Computed values

PET-MAD (a learned potential) gives O hopping along Si²⁺-Si³⁺-O at a Si(001)/SiO2 interface, model B (entry 16: Si-Si 2.32 Å, Si-O-Si 138°) at +2.0% strain with charge +1 a formation energy relative to the atom in crystalline Si and a host with the same charge of -2.06 eV and an energy change in the hop of 6.44 eV.

LDA (SIESTA, unrelaxed, minimal basis) gives the Σ = 11 (332) boundary in copper a specific resistance of 0.1074 fΩ m².

PET-MAD (a learned potential) predicts that interfacial Si hopping in Si(111)/SiO2 (model A, entry 18, path Si(0)-Si(+1)-O, Si-Si = 2.39 Å, Si-O-Si = 135 deg, strain = -3.0%) has a formation energy relative to the atom in crystalline Si of 3.49 eV and a migration barrier of 0 eV.

PET-MAD (a learned potential) gives O2 on a Zn monolayer on Re(0001) under -2.5% strain with 1/4 ML of preadsorbed O a O2 dissociation barrier of 0.00 eV and a O2 dissociative adsorption energy of -5.61 eV.

PET-MAD (a learned potential) predicts that O2 on Hf(0001), with oxygen at 1/2 ML has a O2 dissociation barrier of 0.00 eV and a O2 dissociative adsorption energy of -13.4 eV.

PET-MAD (a learned potential) gives Pt hopping along O-Si⁴⁺-O in amorphous SiO2, model A (around 79: Si-O-Si 137° and 138°) an energy change in the hop of 0.167 eV and a migration barrier of 1.15 eV.

r2SCAN (VASP, relaxed) gives an atom of phosphorus moving along the Si(III)-O-Si(IV) bridge (no. 19, bridging angle 143°) at the model A interface of silicon (110) and SiO2 under an applied strain of +4.4% an energy change in the hop of 0.0757 eV and a migration barrier of 1.07 eV.

OrbMol (a learned potential, on PBE0 structures) predicts that H3Si-GeH3 bond activation by insertion of CF(OH) has an insertion barrier of 62.67 kJ/mol, a reaction energy of -140.97 kJ/mol and a singlet-triplet gap of the attacker of 247.77 kJ/mol.

r2SCAN (our DFT code, four layers) predicts that chemisorbed oxygen on Ru(0001) has a O adsorption energy at 1/4 ML of -3.03 eV, a O adsorption energy from 1/4 to 1/2 ML of -2.39 eV, a O adsorption energy from 1/2 to 1 ML of -1.82 eV and a change in work function at 1/4 ML of 0.20 eV.

BEEF-vdW (VASP) predicts that O2 on Ta(110), with oxygen at 1/4 ML has a O2 dissociation barrier of 0.00 eV, a O2 dissociative adsorption energy of -8.96 eV and a work function before O2 arrives of 4.74 eV.

HSE06 (VASP, on relaxed structures) predicts that S hopping along Si⁴⁺-O-S(for Si⁴⁺) in amorphous SiO2, model A (across 31: Si-O-Si 142°) has a formation energy relative to the atom in crystalline Si of 1.31 eV and an energy change in the hop of -1.35 eV.

HSE06+SOC predicts that As substituting for Si in atomic layer 1 (site 1, coordinated by 3 Ti, 2 Ge and 1 Si) in sample 3 of an amorphous Ti0.62(Si,Ge)0.38 contact on Si0.5Ge0.5 has a segregation energy from the bulk of -1.43 eV and a shift of the electron barrier of -0.118 eV.

HSE06 (CP2K, on relaxed structures) predicts that B hopping along Sn(for Si⁰)-Ge(for Si³⁺)-O at a Si(110)/SiO2 interface, model A (entry 1: Si-Si 2.33 Å, Si-O-Si 125°) has an energy change in the hop of -1.62 eV and a migration barrier of 0.796 eV.

PET-MAD (a learned potential) gives Si hopping along C(for Si³⁺)-O-Si⁴⁺ at a Si(001)/SiO2 interface, model B (across 1: Si-O-Si 123°) at +2.0% strain an energy change in the hop of 1.96 eV and a migration barrier of 3.19 eV.

LDA (SIESTA, on a learned potential's structure, basis: double-ζ polarised, mesh ang: 32, reach ang: 12, transmission mesh ang: 150) gives the Ru(10-15) GB with S_i at site 2 a specific resistance of 0.7776 fΩ m².

LDA (CP2K, on a learned potential's structure) predicts that a Σ3(112) grain boundary in Mo with C in hole 1 and S in hole 2, in a 2-fold cell has a specific resistance of 1.246 fΩ m².

OrbMol (a learned potential, on PBE0 structures) predicts that the insertion of Al(NH2) into H3Ge-OH has a binding energy of the complex of 25.92 kJ/mol, an insertion barrier of -4.46 kJ/mol and a reaction energy of -221.38 kJ/mol.

PET-MAD (a learned potential) predicts that the Cu Σ27(115) GB with O segregated to both interstitial positions 1 and 2 has a segregation energy per defect of -0.838 eV, a boundary energy of -0.842 J/m² and an excess volume of 1.39 Å.

r2SCAN (VASP, four layers) predicts that oxygen on a monolayer of Al on Mo on Al(111) has a O adsorption energy at 1/4 ML of -4.31 eV, a O adsorption energy from 1/4 to 1/2 ML of -4.62 eV, a O adsorption energy from 1/2 to 1 ML of -5.41 eV and a upright O vibration at 1/4 ML of 377 cm⁻¹.

MP2 (PySCF) gives H3Sn-SnH3 bond activation by insertion of In(CH3) an insertion barrier of 67.42 kJ/mol, a reaction energy of -74.63 kJ/mol and a singlet-triplet gap of the attacker of 200.55 kJ/mol.

r2SCAN (VASP, relaxed, force limit: 0.01) predicts that the sulfur impurity occupying germanium site 7 in plane 3, surrounded by 2 Ge and 2 Si, at an amorphous Ti0.50(Si,Ge)0.50 contact on Si0.5Ge0.5 (wide sample 1) has a segregation energy from the bulk of -1.64 eV, a shift of the electron barrier of -0.377 eV and a volume added by the dopant of 2.26 Å³.

PET-MAD (a learned potential) predicts that a Σ3(112) grain boundary in Co with its roomy atom taken out and its tight atom taken out has a segregation energy per defect of -1.86 eV, a boundary energy of 1.06 J/m² and an excess volume of 0.0725 Å.

the mean of r2SCAN and BEEF-vdW gives O2 on an O-precovered, Ru(0001)-supported Cu monolayer (3/8 ML O, adjacent to the pair) a O2 dissociation barrier of 0.43 eV, a O2 dissociative adsorption energy of 0.09 eV and a work function before O2 arrives of 6.26 eV.

the mean of r2SCAN and BEEF-vdW predicts that oxygen on a monolayer of Pt on Ir(111) at +3% strain has a O adsorption energy at 1/4 ML of -0.868 eV, a O adsorption energy from 1/4 to 1/2 ML of -0.452 eV, a O adsorption energy from 1/2 to 1 ML of 0.536 eV, a upright O vibration at 1/4 ML of 430 cm⁻¹ and an energy of swapping the top two layers under oxygen of -0.026 eV/atom.

HSE06+SOC gives Sb for Si in the film (site 1, with 2 Ti and 4 Si as neighbours) at a contact of amorphous Ti0.50Si0.50 on Si, wide sample 4 a segregation energy from the bulk of -1.32 eV and a shift of the electron barrier of 0.0891 eV.

PET-MAD (a learned potential) gives O hopping along Si²⁺-NH(for O)-Si²⁺ at a Si(001)/SiO2 interface, model A (across 10: Si-O-Si 139°) at +6.0% strain a formation energy relative to the atom in crystalline Si of 2.15 eV and a migration barrier of 1.23 eV.

BEEF-vdW (Quantum ESPRESSO) gives O2 on Re(0001) at an oxygen coverage of 3/4 ML (remark: may be unconverged) a work function before O2 arrives of 6.49 eV.

PET-MAD (a learned potential) predicts that the Ru(11-24) GB with C_i at site 1 has a segregation energy per defect of -1.29 eV and an excess volume of 0.443 Å.

r²SCAN predicts that a Σ5(310) grain boundary in iridium with carbon segregated to interstitial site 1 has a segregation energy per defect of -1.70 eV, a boundary energy of 0.523 J/m², an excess volume of 0.583 Å and a specific resistance of 0.7791 fΩ m².

LDA (CP2K, on a learned potential's structure) gives a Σ5(210) grain boundary in copper with sulfur segregated to interstitial site 1 a specific resistance of 0.7495 fΩ m².

r²SCAN predicts that a Σ19(116) boundary in tungsten with boron occupying interstitial position 2 has a segregation energy per defect of -3.92 eV, a boundary energy of 0.728 J/m², an excess volume of 0.416 Å and a specific resistance of 1.215 fΩ m².

the mean of r2SCAN and BEEF-vdW gives the +6.5%-strained Os/Ir/Pd(111) surface (one Os layer) with adsorbed oxygen a O adsorption energy at 1/4 ML of -3.54 eV, a O adsorption energy from 1/4 to 1/2 ML of -2.56 eV, a O adsorption energy from 1/2 to 1 ML of -1.42 eV, a change in work function at 1/4 ML of 0.06 eV, a upright O vibration at 1/4 ML of 380 cm⁻¹ and an energy of swapping the top two layers under oxygen of 0.21 eV/atom.